Within PBEsol, Mn14CrCo (P4/mmm, tetragonal) (at 8 GPa) is found to have an electronic density of states near the Fermi level (within about 0.4 eV) of 1.389 states/eV per atom.
N (Pa-3) was studied in HSEsol, where its median optical excitation energy equals 13.94 eV.
Within rev-vdW-DF2, NaBa2Sr2B3N6 (Fmmm, orthorhombic) is found to have a computed E_gap of 1.90 eV.
Ti7Sb (I4/mmm) was studied in PET-MAD-S 1.6 (machine-learned potential) (remark: without LO-TO splitting), where its highest-frequency Γ mode without LO–TO splitting equals 248 cm^-1.
Within PET-OMat-S (machine-learned potential), Pb8S5Se3 (Cm) (Cm order with 50% unlike pairs) is found to have a mean atomic volume of 28.2 Å^3/atom.
Within PET-OMat-S (machine-learned potential), Pt4PdNi7 (P-1, triclinic) is found to have a B_0 of 204 GPa.
PbHg2ZnTe4 (R3m, rhombohedral) was studied in HSE06, where its crystal density equals 6.756 g/cm3, its avg. NN distance r_NN equals 2.821 Å, its lattice constant a equals 4.570 Å, its c equals 48.28 Å and its ⟨d_NN⟩ (Pb site, 4-fold coordination) equals 3.146 Å.
Within r2SCAN, Na3LaAs2 (P-3m1, trigonal) is found to have a median optical excitation energy of 3.454 eV.